First-principles data

Within DFT (LDA), MgTiRhIn in F4̄3m is found to have a C44 of 76.68 GPa, a Hill-averaged Poisson ratio of 0.367, a polycrystalline longitudinal sound velocity of 5.094 km/s, a v_t (polycrystal) of 2.336 km/s and a θ_D from the mean sound velocity of 312.4 K.
Within PET-OMat-S (machine-learned potential), TiNi₆Si₄ in P6̄m2 is found to have a C44 of 89.60 GPa, a Hill-averaged Poisson ratio of 0.327, a polycrystalline longitudinal sound velocity of 6.552 km/s, a v_t (polycrystal) of 3.320 km/s and a θ_D from the mean sound velocity of 484.1 K.